First-principles data

| crystal | case | functional | remark | energy to remove a neutral Cl atom to infinity without relaxation [eV] |
|---|---|---|---|---|
| aminated monoclinic HfO2(001), with 3.8 bridging NH2 and 3.8 bridging OH per nm², then modified (added HCl: 1.9 per nm²) | recoil ejection of Cl from the surface, kick along the outward normal to the Cl atom, which has 2 Cl-Hf bonds to the surface and lies 0.96 Å below the highest atom, 1.06 nm² cell at 0 K | PBEsol on r2SCAN geometries | not checked against measurements | 5.66 |